r2SCAN meta-GGA predicts that Ba2 Mn2 S5 in No. 12 has a largest local spin moment inside an integration sphere of 3.51 μB.